O2SeY2 (102) surface [I4/mmm]
functional: r2SCAN+rVV10
surface energy: 1.11 J/m²

Ca5Ga2Sb6 [Pbam]
functional: r2SCAN+rVV10
density: 4.76 g/cm³
energy above competing phases: -14 meV/atom
cohesive energy: 3.53 eV/atom
observed: density = 4.7 g/cm³ (orthorhombic, from X-ray cell)